Li<sub>2</sub>La<sub>2</sub>AsI<sub>5</sub> [Cmmm, orthorhombic] by r2SCAN+rVV10 -> formation energy -1.4 eV per atom
Zr<sub>4</sub>BSe<sub>3</sub> [R3m, rhombohedral] by r2SCAN -> formation energy -1.4 eV per atom